Simulation summary

[PBE0+SOC] rhombohedral BaSr2In3Sn3H3 (space group R3, No. 146): V/N = 25 Å³/atom
[PET-OMat-S (machine-learned potential)] zinc-blende BeSe (space group F-43m), +4.5% shear strain between [001] and [110]: lattice thermal conductivity (κxx + κyy + κzz)/3 at room temperature = 96.42 W/m-K, κl,avg (300 K, no isotope scattering) = 218.9 W/m-K
[optB88-vdW] Heusler NbCo2Al (space group Fm-3m): ΔHf = -0.5 eV atom⁻¹
[PET-MAD-S 1.6 (machine-learned potential)] hexagonal SrPt2Zn3 (space group P6/mmm, No. 191), +3.38% shear deformation between [11-20] and [1-100]: lowest ω_opt(Γ) (< 0 if imaginary) = 85.98 cm^-1
[WC] orthorhombic ordered Sr0.25Ca0.75Te0.5S0.5 (space group Cmmm, No. 65): calculated band gap Eg = 1.8 eV
[PET-OMat-S (machine-learned potential)] Hf3Cu (space group P4/mmm): V/N = 20 Å³/atom
[B1WC] tetragonal Ag2CdGeS4 (space group I-42m, No. 121): calculated direct gap Eg,dir = 1.537 eV; vs expt.: Ag2CdGeS4 (orthorhombic, Pna2_1, Pna21): band gap 2.32 eV
[PBEsol] CsBrI2 (space group R-3m): ΔHf = -1.0 eV atom⁻¹
[r2SCAN] rhombohedral Pd3Si2 (space group R-3m, No. 166): average DOS within approximately ±0.2 eV of the Fermi level = 0.426 states/eV per atom
[PBEsol] trigonal NbVN (space group P31m, No. 157): bulk resistivity at room temperature = 32 uOhm cm
[PBEsol] orthorhombic ordered Ga0.5Al0.5BSb2 (space group Amm2, No. 38): ΔHf = 0.3 eV atom⁻¹
[HSE06] LaCoAl5 (space group P4/mmm): V/N = 18 Å³/atom
[r²SCAN+rVV10] monoclinic ordered GeSe0.25S0.75 (space group Pm, No. 6): ρ = 4.448 g/cc, average distance from each atom to its closest neighbor = 2.443 Å, lattice parameter a = 4.460 Å, lattice parameter b = 3.658 Å, unit-cell parameter c = 10.66 Å, β angle of the conventional unit cell = 90.17 deg
[r2SCAN] SrLaZr2O6 (space group I-42m): ρ = 6.005 g/cc, average distance from each atom to its closest neighbor = 2.202 Å, lattice parameter a = 5.756 Å, unit-cell parameter c = 8.428 Å, average distance from the Zr site to its 6 nearest neighbors = 2.107 Å
[PET-OMat-S (machine-learned potential)] orthorhombic KNaCd2BiAs (space group Imm2, No. 44): ΔHf = -0.3 eV atom⁻¹
[PBEsol] orthorhombic Sc2Ru4BCSi2 (space group Amm2, No. 38): calculated band gap Eg = 0.0 eV